Q: What does r²SCAN give for vacancy-assisted In migration in Mo2C (Pbcn, orthorhombic) (on Mo's site, paired with a vacancy of Mo, axes a < c < b) (remark: not checked against measurements; activation energies built on it missed their lab check)?
A: The migration energy for three-dimensional diffusion is 3.09 eV and the peak energy of the highest impurity–vacancy exchange step, measured from the most strongly bound impurity–vacancy pair is 0.92 eV.

Task: estimate the r²SCAN result for Cr migration by the interstitial mechanism in TaN (P-62m) (remark: not checked against measurements; a lower path may be missing).
Answer: diffusion barrier along [001] 1.27 eV and migration energy for three-dimensional diffusion 1.34 eV

Task: estimate the RPBE result for migration of the complex of substitutional Cu and a vacancy on Rh sites along the Σ3 (112) symmetric tilt grain boundary about [1-10] in CsCl-structured RhAl (remark: not checked against measurements; a path might leave an antisite behind).
Answer: diffusion barrier along [11-1] 3.22 eV, excess migration barrier over bulk for the easiest direction -0.09 eV and migration barrier in the easiest direction minus the bulk's, plus the segregation energy -0.88 eV

Task: estimate the r²SCAN result for vacancy-assisted Ni migration in TiRu (Pm-3m, cubic) (on Ti's site, paired with a vacancy of Ti) (remark: not checked against measurements; an upper bound; activation energies built on it missed their lab check).
Answer: migration energy for three-dimensional diffusion 2.67 eV and peak energy of the highest impurity–vacancy exchange step, measured from the most strongly bound impurity–vacancy pair 2.16 eV

Task: estimate the r²SCAN result for interstitial Au (Au(i)) diffusion in NiSi2 (Fm-3m, cubic) (remark: not checked against measurements).
Answer: migration energy for three-dimensional diffusion 1.93 eV and highest saddle-point energy along the Au diffusion path relative to bulk Au 5.74 eV

Q: What does PBEsol on r2SCAN geometries give for vacancy-assisted La migration in HfC (Fm-3m, cubic) (on Hf's site, paired with a vacancy of Hf) (remark: not checked against measurements; an upper bound; a lower path may be missing; activation energies built on it missed their lab check)?
A: The migration energy for three-dimensional diffusion is 5.04 eV and the peak energy of the highest impurity–vacancy exchange step, measured from the most strongly bound impurity–vacancy pair is 5.04 eV.

Q: What does RPBE on r2SCAN geometries give for vacancy-assisted Na migration in AlV2C (P6_3/mmc, hexagonal) (on Al's site, paired with a vacancy of Al) (remark: not checked against measurements; activation energies built on it missed their lab check)?
A: The migration barrier within the (001) plane is 0.74 eV and the peak energy of the highest impurity–vacancy exchange step, measured from the most strongly bound impurity–vacancy pair is 0.42 eV.

Q: What does optB86b-vdW on r2SCAN geometries give for vacancy-assisted Ge migration in MoN (Pnma, orthorhombic) (on Mo's site, paired with a vacancy of Mo, axes b < c < a) (remark: not checked against measurements; the perfect host can distort, which makes this less sure; a structure wasn't relaxed in its final electronic state; activation energies built on it missed their lab check)?
A: The diffusion barrier along [010] is 2.90 eV, the upper limit on the migration energy for diffusion in all three dimensions is 3.43 eV and the peak energy of the highest impurity–vacancy exchange step, measured from the most strongly bound impurity–vacancy pair is 2.90 eV.

Q: What does r²SCAN give for diffusion of the pair of substitutional B and a vacancy on Si sites along the Σ5 (310)[001] symmetric tilt grain boundary in fluorite CoSi2 (remark: not checked against measurements; a lower path may exist)?
A: The diffusion barrier along [001] is 3.09 eV, the diffusion barrier along [1-30] is 3.20 eV, the excess migration barrier over bulk for the easiest direction is 1.68 eV and the migration barrier in the easiest direction minus the bulk's, plus the segregation energy is -1.03 eV.

Q: What does RPBE on r2SCAN geometries give for the Pt–vacancy pair moving on the N sublattice in TaTiN2 (I4_1/amd, tetragonal) (an ordered alloy) (remark: not checked against measurements; activation energies built on it missed their lab check)?
A: The diffusion barrier along [010] is 2.55 eV, the upper limit on the migration energy for diffusion in all three dimensions is 2.63 eV and the peak energy of the highest impurity–vacancy exchange step, measured from the most strongly bound impurity–vacancy pair is 1.84 eV.

Q: What does r²SCAN give for interstitial Mo (Mo(i)) diffusion in RhSi (Pnma, orthorhombic) (axes b < a < c) (remark: not checked against measurements)?
A: The diffusion barrier along [010] is 0.88 eV, the migration energy for three-dimensional diffusion is 1.38 eV, the highest saddle-point energy along the Mo diffusion path relative to bulk Mo is 5.13 eV, the energy of the true interstitial relative to the lowest-energy configuration, in which it occupies a host site is 0.49 eV and the interstitial migration energy E_m along a path that never takes a substitutional site is 1.13 eV.

Q: What does PBEsol on r2SCAN geometries give for interstitial Cu (Cu(i)) diffusion in TiSi (Pnma, orthorhombic) (axes b < c < a) (remark: not checked against measurements)?
A: The diffusion barrier along [010] is 2.17 eV, the migration energy for three-dimensional diffusion is 2.53 eV and the highest saddle-point energy along the Cu diffusion path relative to bulk Cu is 4.70 eV.

Q: What does PBEsol on r2SCAN geometries give for vacancy-assisted K migration in NbSi2 (P6_222, hexagonal) (on Si's site, paired with a vacancy of Si) (remark: not checked against measurements; activation energies built on it missed their lab check)?
A: The diffusion barrier along [001] is 2.34 eV, the upper limit on the migration energy for diffusion in all three dimensions is 2.70 eV and the peak energy of the highest impurity–vacancy exchange step, measured from the most strongly bound impurity–vacancy pair is 2.20 eV.

Task: estimate the PBEsol on r2SCAN geometries result for interstitial Rh (Rh(i)) diffusion in Mo3Si (Pm-3n, cubic) (remark: not checked against measurements).
Answer: migration energy for three-dimensional diffusion 0.95 eV and highest saddle-point energy along the Rh diffusion path relative to bulk Rh 6.93 eV

Q: What does PBEsol on r2SCAN geometries give for vacancy-assisted La migration in AlSc (Pm-3m, cubic) (on Sc's site, paired with a vacancy of Sc) (remark: not checked against measurements; the whole cell distorts, so it may depend on the cell's size; an upper bound; activation energies built on it missed their lab check)?
A: The migration energy for three-dimensional diffusion is 1.86 eV and the peak energy of the highest impurity–vacancy exchange step, measured from the most strongly bound impurity–vacancy pair is 1.40 eV.

Task: estimate the GGA-PBEsol result for interstitial F (F(i)) diffusion in GaSb (path: the lowest for long-range travel, charge -1) (remark: not checked against measurements).
Answer: E_mig 0.56 eV, volume of migration, defined as +∂E_m/∂p 2.0 Å³, dE_m/dε for in-plane biaxial strain, (001) plane (ε > 0 in tension) -6 meV/%, smallest signed change in migration barrier per unit tensile strain over all orientations, uniaxial stress along [110] -23 meV/% and highest change in migration barrier per unit tensile strain over all orientations, uniaxial stress along [110] 17 meV/%

Q: What does RPBE give for diffusion of the interstitial C along the coincidence interface of Al3Sc(111) with Ru(0001) (matched at 3:13 surface cells, rotated by 16.1°, Ru strained by 2.7% and 2.7%) (remark: the same calculation in r2SCAN missed its lab check; an idealized interface)?
A: The diffusion barrier along [10-1] is 1.41 eV, the diffusion barrier along [-12-1] is 1.41 eV, the excess migration barrier over bulk for the easiest direction is -0.34 eV and the migration barrier in the easiest direction minus the bulk's, plus the segregation energy is -0.89 eV.

Task: estimate the GGA-PBEsol result for diffusion of the pair of substitutional Mo and a vacancy on Si sites along the (110) twin boundary in MnP-type NiSi (remark: not checked against measurements; a path might leave an antisite behind).
Answer: diffusion barrier along [001] 2.02 eV, diffusion barrier along [1-10] 2.02 eV, excess migration barrier over bulk for the easiest direction 0.65 eV and migration barrier in the easiest direction minus the bulk's, plus the segregation energy -1.19 eV

Q: What does optB86b-vdW on r2SCAN geometries give for Pd migration by the interstitial mechanism in Nb (Im-3m) (remark: not checked against measurements; activation energies built on it missed their lab check)?
A: The migration energy for three-dimensional diffusion is 0.21 eV.

Task: estimate the RPBE on r2SCAN geometries result for interstitial Cd (Cd(i)) diffusion in Ta5N6 (P6_3/mcm, hexagonal) (remark: not checked against measurements; may be a little too low, as the path may rely on the cell's periodic images).
Answer: migration barrier within the (001) plane 4.04 eV, upper limit on the migration energy for diffusion in all three dimensions 7.91 eV and highest saddle-point energy along the Cd diffusion path relative to bulk Cd 8.72 eV

Task: estimate the GGA-PBEsol result for diffusion of the pair of substitutional As and a vacancy on Si sites in bulk C11b MoSi2 (remark: not checked against measurements).
Answer: E_mig 0.91 eV

Task: estimate the r²SCAN result for interstitial Ru (Ru(i)) diffusion in anatase (TiO2) (path: the lowest for long-range travel, charge +2) (remark: not checked against measurements).
Answer: E_mig 1.59 eV, volume of migration, defined as +∂E_m/∂p 0.3 Å³, dE_m/dε for in-plane biaxial strain, (001) plane (ε > 0 in tension) -41 meV/%, smallest signed change in migration barrier per unit tensile strain over all orientations, uniaxial stress along [100] -76 meV/% and highest change in migration barrier per unit tensile strain over all orientations, uniaxial stress along [100] 42 meV/%

Q: What does RPBE on r2SCAN geometries give for interstitial Be (Be(i)) diffusion in AlTiN2 (I4_1/amd, tetragonal) (an ordered alloy) (remark: not checked against measurements)?
A: The diffusion barrier along [001] is 1.35 eV, the migration energy for three-dimensional diffusion is 1.55 eV and the highest saddle-point energy along the Be diffusion path relative to bulk Be is 5.44 eV.

Task: estimate the RPBE on r2SCAN geometries result for vacancy-assisted Bi migration in ZrN (Fm-3m, cubic) (on Zr's site, paired with a vacancy of Zr) (remark: not checked against measurements; activation energies built on it missed their lab check).
Answer: migration energy for three-dimensional diffusion 3.95 eV and peak energy of the highest impurity–vacancy exchange step, measured from the most strongly bound impurity–vacancy pair 1.92 eV